Compound, Case, Method, Remark, Mean energy of the minority-spin In p level in the conduction band (above the valence band edge) [eV], Bottom of the minority-spin In p level in the conduction band (above the valence band edge) [eV], Top of the minority-spin In p level in the conduction band (above the valence band edge) [eV], Filling of the minority-spin In p level in the conduction band [%], Share on In of the minority-spin In p level in the conduction band [%]
3C polytype of SiC (F-43m) with indium substituting for 3.7% of the carbon at a dopant density of 1.8×10²¹ cm⁻³, "periodic array of neutral dopants, at the undoped r2SCAN lattice, no spin-orbit coupling", HSE06 on r2SCAN geometries, "not checked against measurements; dopant states pin the Fermi level, so the carrier count is an estimate", 2.58, 2.58, 2.58, 2.0, 29